First-principles data

Within optB86b-vdW, a Janus WSSe homobilayer with atomic sequence S-W-Se-Se-W-S and stacking sequence AbA BcB from bottom to top (site order: bottom to top, uppercase = anion) (remark: not checked against measurements) is found to have an electrostatic potential of the top vacuum region relative to the bottom one of -37.5 mV, an interlayer shear mode (SM) frequency for rigid layers of 15.1 1/cm, an ω_LBM (rigid layers) of 26.5 1/cm, an energy separation of the two uppermost valence bands at the K point of 47 meV and an atom-averaged electrostatic potential of the upper layer minus that of the lower layer of -35.5 mV.
Within HSE06-D3(BJ) on r2SCAN+rVV10 geometries, 2L WS2 (3R, AbA/BcB) (compressed along the stacking direction at 2 GPa, stacking written bottom first, anions in caps) (remark: not checked against measurements) is found to have an electrostatic potential of the top vacuum region relative to the bottom one of -75.4 mV.
a bilayer of GaSe-type In2SSe (Se-In-In-S from the bottom) on InSe in AbbA CbbC stacking (registry given bottom first, anions in caps, strained to a shared lattice constant a) was studied in rev-vdW-DF2 (remark: not checked against measurements), where its electrostatic potential of the top vacuum region relative to the bottom one equals -231.5 mV, its interlayer shear mode (SM) frequency for rigid layers equals 14.1 1/cm and its ω_LBM (rigid layers) equals 22.8 1/cm.
Within rev-vdW-DF2 in Quantum ESPRESSO on VASP's geometries, a bilayer of H-WSTe (S-W-Te from the bottom) on WSe2 in AbA BcB stacking (sites lettered from the bottom, anions in capitals, strained to a common lattice) (remark: not checked against measurements; a Janus layer's step is sensitive to this code's pseudopotentials) is found to have an electrostatic potential of the top vacuum region relative to the bottom one of 1237.3 mV.
Within rev-vdW-DF2, a WSSe-on-WSe2 heterobilayer in AbA CaC registry (Se-W-S with Se at the interface) (registry given bottom first, anions in caps, strained to a shared lattice constant a) (remark: not checked against measurements) is found to have an electrostatic potential of the top vacuum region relative to the bottom one of -666.2 mV, an interlayer shear mode (SM) frequency for rigid layers of 15.1 1/cm and an ω_LBM (rigid layers) of 26.1 1/cm.
Within HSE06-D3(BJ) on r2SCAN+rVV10 geometries, a 5-layer stack of BN in Ab Bc Ab Ba Ab stacking (site order: bottom to top, uppercase = anion) (remark: not checked against measurements) is found to have an electrostatic potential of the top vacuum region relative to the bottom one of -5.2 mV and a P_2D (out of plane, positive upward) of -0.046 pC/m.
Within HSE06-D3(BJ) on r2SCAN+rVV10 geometries, a bilayer van der Waals heterostructure of HfSe2 on ZrSe2 with parallel AbC AbC stacking (registry given bottom first, anions in caps, strained to a shared lattice constant a) (remark: not checked against measurements) is found to have an electrostatic potential of the top vacuum region relative to the bottom one of 30.9 mV.
a bilayer of WSSe (Se-W-S from the bottom) on MoSSe (S-Mo-Se from the bottom) in AbA CbC stacking (sites lettered from the bottom, anions in capitals, strained to a common lattice) was studied in HSE06-D3(BJ) on r2SCAN+rVV10 geometries (remark: not checked against measurements), where its electrostatic potential of the top vacuum region relative to the bottom one equals 58.1 mV.
Within rev-vdW-DF2, an antiparallel bilayer of SnS2 on HfS2 in AbC BaC stacking (sites lettered from the bottom, anions in capitals, strained to a common lattice) (remark: not checked against measurements) is found to have an electrostatic potential of the top vacuum region relative to the bottom one of -61.2 mV, an interlayer shear mode (SM) frequency for rigid layers of 14.0 1/cm and an ω_LBM (rigid layers) of 31.9 1/cm.
a bilayer van der Waals heterostructure of PtS2 on HfS2 in the antiparallel AbC AcB configuration (registry given bottom first, anions in caps, strained to a shared lattice constant a) was studied in optB86b-vdW (remark: not checked against measurements), where its electrostatic potential of the top vacuum region relative to the bottom one equals -51.1 mV, its interlayer shear mode (SM) frequency for rigid layers equals 16.1 1/cm and its ω_LBM (rigid layers) equals 31.6 1/cm.
Within optB86b-vdW, a bilayer of WSSe (S-W-Se from the bottom) on MoSe2 midway between AbA BaB and AbA CbC stacking (registry given bottom first, anions in caps, strained to a shared lattice constant a) (remark: not checked against measurements) is found to have an electrostatic potential of the top vacuum region relative to the bottom one of 665.2 mV.
an antiparallel bilayer of SnSe2 on HfSe2 midway between AbC AcB and AbC BaC stacking (registry given bottom first, anions in caps, strained to a shared lattice constant a) was studied in rev-vdW-DF2 (remark: not checked against measurements), where its electrostatic potential of the top vacuum region relative to the bottom one equals -14.4 mV.
Within rev-vdW-DF2, a bilayer of MoSSe (S-Mo-Se from the bottom) in AbA BcB stacking (site order: bottom to top, uppercase = anion) (remark: not checked against measurements) is found to have an electrostatic potential of the top vacuum region relative to the bottom one of 1315.8 mV, an interlayer shear mode (SM) frequency for rigid layers of 21.1 1/cm and an ω_LBM (rigid layers) of 33.2 1/cm.
a two-quintuple-layer α-In2Se3 slab with stacking sequence AcBbA-BcCaB and both tetrahedral sides adjoining the van der Waals gap (compressed along the stacking direction at 4 GPa, stacking written bottom first, anions in caps) was studied in optB86b-vdW (remark: not checked against measurements; a layer's own planes slip at some shifts, so it may keep its form only by symmetry), where its electrostatic potential of the top vacuum region relative to the bottom one equals -18.1 mV, its interlayer shear mode (SM) frequency for rigid layers equals 21.9 1/cm, its ω_LBM (rigid layers) equals 37.8 1/cm and its atom-averaged electrostatic potential of the upper layer minus that of the lower layer equals -16.0 mV.
Within optB86b-vdW, an antiparallel bilayer of PtSe2 on HfSe2 midway between AbC AcB and AbC BaC stacking (registry given bottom first, anions in caps, strained to a shared lattice constant a) (remark: not checked against measurements) is found to have an electrostatic potential of the top vacuum region relative to the bottom one of -59.5 mV.
an antiparallel bilayer of CdI2-type PbCl2 on InSe midway between AbbA BaC and AbbA CbA stacking (registry given bottom first, anions in caps, strained to a shared lattice constant a) was studied in rev-vdW-DF2 (remark: not checked against measurements), where its electrostatic potential of the top vacuum region relative to the bottom one equals 56.0 mV.